According to RPBE, atomic O adsorbed on TiN(111), with a full layer of O in the places of the next N, and H on one O in three (areal density of adsorbates: 1.08 nm⁻²) (remark: an idealized termination; a bond of the surface opens) has a shortest O-Ti bond length between adsorbate and surface of 1.83 Å.